DFT results

Q: What does OFR2 give for a neutral Va_Zn center (site 5 of 5) in La₂Zn₇Ga (P4̄m2, No. 115) (30-atom cell, from the pure elements) (remark: doubtful: it includes the strain energy of another functional's geometry)?
A: The energy of formation is 1.4 eV.

Task: estimate the r2SCAN result for the MnFeSi(101̄0) surface (P6̄2m, No. 189) (5.5 Å film).
Answer: work function φ 4.4 eV

Q: What does HSE06 give for Y₂Au₂Zn₂Hg (C2/m, No. 12)?
A: The theoretical band-gap energy is 0.0 eV.

Q: What does r2SCAN give for Ge substituting for Bi in Na2TaBiO6 (R3) (1 in 4)?
A: The unit-cell parameter a is 5.511 Å, the unit cell dimension c is 13.64 Å, the mean dopant–neighbour distance over the 6 closest atoms is 1.910 Å and the volume change per atom is -3.431 %.

Q: What does r2SCAN give for Cd₄HgS₄Te (Cm, No. 8)?
A: The theoretical largest spacing between adjacent energy levels near the Fermi level is 0.544 eV and the theoretical occupied-unoccupied gap is 0.544 eV.

Q: What does r2SCAN give for the PtAg₈(001) surface (I4/mmm, No. 139) (6.0 Å film) (remark: doubtful)?
A: The near-Fermi-level density of states (DOS, window half-width ≈ 0.2 eV) is 0.341 states/eV per atom.

Q: What does PBEsol give for the AgCo₂NiF₈(010) surface (Cmmm, No. 65) (10.2 Å film) (remark: not the ground state)?
A: The magnetization M is 0.8 μB per atom.

Q: What does PBEsol give for HfNbTi₂C₄ (Cm, No. 8)?
A: The lowest q = 0 optical phonon frequency ν_opt (minus sign if imaginary) is 176.4 cm^-1.

Q: What does r²SCAN+SOC give for a neutral Mo-on-V antisite (next to 4 Mo and 4 V) in V5Mo4 (I4/mmm) (27-atom cell)?
A: The near-Fermi-level density of states (DOS, window half-width ≈ 0.4 eV) is 0.857 states/eV per atom.

Task: estimate the SCAN+rVV10 result for Sr₃Bi₂ (R3̄c, No. 167) (remark: doubtful: it includes the strain energy of another functional's geometry).
Answer: ΔEf -0.9 eV atom⁻¹

Task: estimate the r2SCAN result for In substituting for Bi (next to 8 Bi and 4 Ca) in CaLaBi6 (P4/mmm) (1 in 24).
Answer: unit-cell parameter a 4.951 Å, unit cell dimension c 10.08 Å, mean dopant–neighbour distance over the 12 closest atoms 3.490 Å and volume change per atom -0.704 %

Q: What does WC give for the Mg₂Au₃Cu(010) surface (Cmmm, No. 65) (20.2 Å film) (remark: doubtful: it includes the strain energy of another functional's geometry)?
A: The surface energy per unit area is 1.2 J/m2.

Q: What does r2SCAN give for the hexagonal K₃Bi(0001) surface (P6₃/mmc, No. 194) (10.9 Å film)?
A: The IP is 2.4 eV.

Task: estimate the mBJ result for InGa2AlAs4 (I-42m).
Answer: theoretical largest spacing between adjacent energy levels near the Fermi level 1.466 eV and theoretical occupied-unoccupied gap 1.466 eV

Q: What does r2SCAN give for a Sn_V center in Mg₃V₂O₈ (Cmce, No. 64) (1 in 4)?
A: The total spin moment ms of the cell is 1 μ_B and the largest local magnetic moment (spin contribution) is 0.359 μ_B.

Q: What does MS-PBEl give for Ga₄Si₂TeSe (I4̄, No. 82)?
A: The directionally averaged hole effective mass (harmonic mean) is 0.169 m_0 and the energy relative to the composition-weighted average of Ga₂SiTe and Ga₂SiSe in their I4̄2d forms is 8.313 meV atom⁻¹.

Task: estimate the HSE06 result for a P_S center (site 1 of 2) in Cd₅S₃Se₂ (Immm, No. 71) (1 in 9).
Answer: theoretical largest spacing between adjacent energy levels near the Fermi level 0.500 eV and theoretical occupied-unoccupied gap 0.000 eV

Task: estimate the LDA result for a film with its surfaces parallel to the (100) planes of RuIr₂Co (about 8 Å thick ({110} on the underlying tetragonal axes)) (remark: doubtful).
Answer: work function φ 5.1 eV

Task: estimate the SCAN0 result for a neutral Va_Mn center (site 1 of 2) in ZnMn₂SnO₆ (R3, No. 146) (40-atom cell) (remark: doubtful).
Answer: theoretical largest spacing between adjacent energy levels near the Fermi level 0.968 eV

Q: What does HSE06 give for the TiSi(100) surface (Cmmm, No. 65) (9.0 Å film)?
A: The near-Fermi-level density of states (DOS, window half-width ≈ 0.2 eV) is 0.513 states/eV per atom.

Task: estimate the r2SCAN result for a P_Ge center in VCoGe (F4̄3m, No. 216) (1 in 8).
Answer: substitution energy E_sub -0.6 eV

Q: What does HSE12 give for the (11-20) surface of HfTiN2 (P63/mmc) (4.6 Å film)?
A: The work function φ is 3.3 eV.

Task: estimate the HSE06 result for CsNa2H2F (Immm).
Answer: ΔEf -1.0 eV atom⁻¹

Task: estimate the PBEsol result for the Ga₂SeTe₂(010) surface (Cc, No. 9) (7.0 Å film).
Answer: EA 3.9 eV